Computed values

Calculations on CmAuAl4Ge2 in R-3m, No. 166 with DFT (r2SCAN) yield a Cm 6d orbital occupancy per atom of 2.2, an occupied Cm 6d band center relative to the Fermi level of -3.39 eV, a Cm 5f orbital occupancy per atom of 7.1, an occupied Cm 5f band center relative to the Fermi level of -4.14 eV, an Au 5d orbital occupancy per atom of 9.5 and a centroid of the occupied Au 5d PDOS (E_F = 0) of -6.89 eV.

Calculations on PtRuYGe2 in I-4m2, No. 119 with DFT (r2SCAN) yield a bare Drude plasma energy of 4.15 eV, a lowest principal unscreened plasma frequency of 3.49 eV, a lowest plasmon frequency of 15.34 eV, a plasmonic figure of merit −ε′/ε″ at 633 nm of 0.03, a solar absorptance of an opaque sample of 47 % and a visible light transmittance of a 10 nm film of 32 %.